Simulation summary

the second transition state in the aqueous cleavage of the Si-O bond of Si(CH(CH3)2)(OH)2-OSiH3 (a cluster model of a low-k film or a silane's monolayer) by OH⁻ (3 further explicit waters, etchant at 1 mol/L, associative path; at this point: Si-O breaks) was studied in ωB97M-V/SMD//B3LYP-D4, where its Si(central)–O(leaving) Wiberg index equals 0.25, its IAO charge on the central Si atom equals 1.76 e and its IAO charge q(O) of the leaving atom equals -1.05 e.
AlMe3 adsorbed on bare amorphous Al2O3 (not dissociated, surface concentration 0.90E14 cm-2) was studied in RPBE-D3//r2SCAN+rVV10 (remark: not checked against measurements; one small patch, and a learned potential made the glass; counts from the monomer, though the vapour can be largely dimers; at best metastable, as a reacted form is lower in r2SCAN+rVV10), where its adsorption energy (negative if bound) equals -2.25 eV.
A C atom (in C10H10Ni; bonded to H, 2 C and Ni; one of 8 alike) of reacted NiCp2 (inserted into a surface Si-Si bond) on H-terminated Si(100)-(2×1) (one H per dimer atom) (coverage 0.85 × 10¹⁴ cm⁻²) was studied in r2SCAN on r2SCAN+rVV10 geometries (remark: other products may be lower), where its ground-state Bader charge of C equals -0.22 e, its Bader charge of C with the core hole (hole charge included) equals -1.24 e, its Bader electrons gained by the adsorbate upon core-hole creation (overestimates the charge transfer) equals 0.22 and its max–min spread in initial-state C 1s chemical shifts among like atoms equals 0.45 eV.
A Ga atom (bonded to 4 O at 1.80 to 1.90 Å) in gallium zinc oxide (amorphous, 1 Ga per 1 Zn) (undefected host, quenched structure no. 1) was studied in r2SCAN with semicore states (remark: such values missed their lab check; a learned potential made the glass), where its ⁷¹Ga quadrupolar coupling constant C_Q equals 15.7 MHz.
The S-vacancy pair (S_{O}–V_{O}) in monoclinic hafnia (charge 0, on the O site with 3 Hf at 2.04 to 2.14 Å, atom: O with 4 Hf at 2.09 to 2.25 Å, 3.1 Å from the defect) was studied in r2SCAN ΔSCF (remark: such values missed their lab check), where its O 1s binding energy shift with respect to the corresponding site in the pristine bulk equals 0.22 eV, its ΔEB(O 1s) relative to the perfect-crystal O site average equals 0.47 eV, its initial-state term of ΔEB(O 1s) (defective minus perfect crystal, same site) equals 0.26 eV and its final-state contribution to the O 1s core-level shift relative to the same site in the perfect crystal equals -0.04 eV.
A Zn atom (neighbours O at 1.88, 1.92, 1.98 and 2.18 Å; nearest metal In at 3.00 Å; 1.92 Å from the defect) at an O vacancy (charge +1; the missing O was bonded to 1 In and 3 Zn; nearest metals Zn at 1.9 Å, Zn at 2.0 Å, In at 2.2 Å, Zn at 2.4 Å and Ga at 3.4 Å) in amorphous InGaZnO4 was studied in HSE06 on r2SCAN geometries (remark: a learned potential made the glass; it may ionize in a larger cell; this form is never the stable one in HSE06), where its s-orbital spin population in the atom's PAW sphere equals 0.008 electrons, its p component of the local spin magnetization in the PAW sphere equals 0.006 electrons and its d-projected spin population within the atomic PAW sphere equals 0.003 electrons.
CH2OH adsorbed on the (110) facet of Al3Ta with Al as the terminating layer was studied in RPBE//rev-vdW-DF2 (remark: the same calculation in rev-vdW-DF2 missed its lab check), where its reaction energy to form it from the gases CH4, H2O and H2 equals 1.35 eV.
Within RPBE on rescaled rev-vdW-DF2 geometries, B in place of one Ti atom in the top plane of the Si/Ti-terminated C54-TiSi2(131) surface (axes a < b < c, B relaxes off the site) (remark: the same calculation in rev-vdW-DF2 missed its lab check on pure metals; metastable, as the impurity lies lower away from the site; reference state: metastable, as the impurity lies lower away from the site) is found to have a ΔE_seg (this site minus the equivalent site at 4.6 Å depth) of -2.03 eV.